Task: estimate the GFN1-xTB (tight binding) result for Si4GeC3 (P3m1) (remark: doubtful: the cell and its end members may not have kept one structure).
Answer: energy of mixing from SiC and SiGe in the P63mc structure 177.7 meV/atom

Task: estimate the DFT-PBE result for Si2GeC (P3m1) (remark: doubtful: it includes the strain energy of another functional's geometry).
Answer: energy of mixing from SiC and SiGe in the P63mc structure 479.5 meV/atom